amorphous SiO2 with 4.1 OH per nm², bis(ethylcyclopentadienyl)ruthenium adsorbed on a full inhibitor layer of (3-aminopropyl)triethoxysilane (bound by APTES + H* → SiC7H18NO2* + C2H6O; 1.4 per nm²), less one molecule per cell,, 1.45 nm² cell
functional: transition-state theory on optB88-vdW//r2SCAN+rVV10
remark: not checked against measurements; one patch of a glass that a learned potential made; the slab has a lower form; with estimated vibrations
Arrhenius parameter Ea of molecular desorption at 250 °C: 1.38 eV
log10 of the rate constant for non-dissociative desorption in s⁻¹ at 150 °C: 1.8
log10 of the rate constant for non-dissociative desorption in s⁻¹ at 250 °C: 5.0
log10 of the rate constant for non-dissociative desorption in s⁻¹ at 350 °C: 7.1